crystal & space group & system & method & remark & result \\
\hline
aluminum nitride & - & platinum on the aluminum site ($\mathrm{Pt_{Al}}$), charge -1, spin 1, about Cs symmetry, nucleus: Al with 4 N at 1.89 to 1.90 Å, 4.95 Å from the atom with the most spin & DD-PBE0 on HSE06 geometries & - & quadrupole coupling eQVzz/h of ²⁷Al 1.37 MHz; net spin on the atom (in its Voronoi cell) 0.007 electrons \\
defect complex of an oxygen vacancy and an added hydrogen atom near the a-HfO$_{2}$/a-InGaZnO$_{4}$ heterointerface & - & a-InGaZnO$_{4}$ side of interface 2, d = 2.0 Å & DFT (r2SCAN) & one site in one model; one charge is only metastable; the glass itself may hold the carrier; the passivant doesn't stay bonded at the defect; includes a wider rearrangement of the stack; its depth differs with its charge; the same calculation in HSE06 missed its lab check & transition level above valence band of amorphous InGaZnO4 (+3/+2) 2.47 eV; transition level above valence band of amorphous InGaZnO4 (+3/+1) 1.90 eV \\
bare (111)-oriented nickel surface & - & ordered monolayer of the phosphonic acid C11H25O4P (R-PO(OH)2 → RPO3H* + ½ H2, R = 11-hydroxyundecyl), 4.81 molecules/nm², 1 per cell & rev-vdW-DF2 & this kind of calculation missed its lab check & monolayer thickness (from the uncoated surface's top atom to the molecules', not counting H) 17.2 Å \\
orthorhombic hafnia & Pca2$_{1}$, #29 & yttrium on the hafnium site ($\mathrm{Y_{Hf}}$), charge +1, spin 1, about C1 symmetry, nucleus: Y with 7 O at 2.14 to 2.41 Å, part of the defect, 4.63 Å from the atom with the most spin & hybrid DFT (HSE06) & a lower, rearranged state exists; the defect's images may have set the spin's place; the electron may be partly the host's own; the isotropic part lacks core polarization & principal ⁸⁹Y hyperfine value (smallest in size) 0.10 MHz; principal ⁸⁹Y hyperfine value (middle in size) -0.86 MHz; principal ⁸⁹Y hyperfine value (largest in size) -2.34 MHz \\
A-lanthana & - & yttrium-oxygen pair ($\mathrm{Y_{La}}$–$\mathrm{O_{i}}$), charge 0, at a 6-fold site of O, C1 symmetry, atom: the defect's O, with 1 O, 1 Y and 3 La as neighbours & DFT (r2SCAN) & - & single-atom (Einstein) wavenumber (stiffest axis, with all other atoms held) 687 cm-1; single-atom (Einstein) wavenumber (middle axis, with all other atoms held) 359 cm-1; single-atom (Einstein) wavenumber (softest axis, with all other atoms held) 288 cm-1 \\
β-Ga2O3 & C2/m & Mg on Ga's site next to Sn on Ga's site, charge +1, spin 1/2, on the Ga site with 6 O at a mean 2.00 Å and the Ga site with 6 O at a mean 2.00 Å, about C1 symmetry, nucleus: Ga with 6 O at 1.93 to 2.09 Å, 2.09 Å from the atom with the most spin & PBEsol on HSE06 geometries & - & quadrupole coupling eQVzz/h of ⁶⁹Ga 13.0 MHz; net spin on the atom (in its Voronoi cell) -0.005 electrons \\
[Ba(C$_{2}$O$_{4}$)(OH)(H$_{2}$O)$_{6}$]⁻(aq) & - & distorted dodecahedral, singlet, ligand bound by 1 carboxyl O; ligand, in any protonation state: oxalate & ωB97M-V/SMD//B3LYP-D4 with no outer waters & - & HOMO energy -9.181 eV; LUMO energy (may be a diffuse state) 0.411 eV; continuum solvation energy -419.9 kJ/mol; dipole moment (about the center of mass) 24.23 D \\
dimerized Si(100)-(2×1) with one NH$_{2}$ at the same end of every dimer in the row and one H at the opposite end & - & etch step (*Si)2(*SiH)Si(NH2) + HCl(g) → (*Si)2SiCl(NH2) + *SiH2 (HCl breaking the Si-Si dimer bond), lateral cell size: 1.18 nm² & rev-vdW-DF2//r2SCAN+rVV10 & not checked against measurements & reaction energy (from the separated reactants to the product) -1.02 eV \\
SiH$_{2}$Cl$_{2}$* → SiHCl$_{2}$* + H* on CoSi$_{2}$(111), Si-terminated, 1.3 iPr-amd nm⁻² precoverage & - & 1.49 nm² cell, iPr-amd: N,N'-diisopropylacetamidinate & RPBE//rev-vdW-DF2 & the reactant is unbound in this method, so this means little & activation barrier from the adsorbed reactant 1.69 eV \\
gas-phase reaction MoCl5(NH3) → MoCl5 + NH3 & - & - & a collision-limit estimate on CCSD(T)//PBE0-D3(BJ) & not checked against measurements & log10 of an upper bound on the high-pressure rate constant in s⁻¹ (200 °C) 5.8; log10 of an upper bound on the high-pressure rate constant in s⁻¹ (300 °C) 7.8; log10 of an upper bound on the high-pressure rate constant in s⁻¹ (400 °C) 9.2 \\
amorphous multicomponent oxide with In, Ga and Zn cations in a mole ratio of 2:1:3 & - & O atom (bonded to 2 In and 1 Zn; to 3 In and 1 Zn without the defect; 2.86 Å from the defect) at an O vacancy (charge +2; the missing O was bonded to 2 In and 1 Zn; nearest metals Zn at 2.4 Å, Zn at 2.6 Å, In at 2.7 Å, In at 3.0 Å and In at 3.1 Å) & HSE06 on r2SCAN geometries & such values missed their lab check; a learned potential made the glass & quadrupole coupling C_Q of ¹⁷O 3.08 MHz \\
Ge substituting for Hf in a stack of monoclinic HfO$_{2}$(010) sandwiched between Mo(110) electrodes with 5.6 extra O atoms/nm² & - & distance 2.8 Å to the electrode's outermost atomic plane, interface 1, bonds to 7 O, 9.4×10¹³ cm⁻² & DFT-PBEsol & one site in one model; includes another atom's leaving its site; not checked against measurements & formation energy at the electrode's Fermi level (against Ge and hcp Hf) 5.20 eV \\